crystal, symmetry, case, functional, volume [Å³ per atom]
Ti2Pt3Se10, P-3m1, -, GFN1-xTB (tight binding), 18.7
BAl5N6, P3m1, -, PBEsol, 9.7
ZnSiP2 (zinc silicon phosphide), P3m1, -, PET-OMAD-S (machine-learned potential), 18.9
YScGa2N4, Cm, at 6 GPa, PBE, 11.4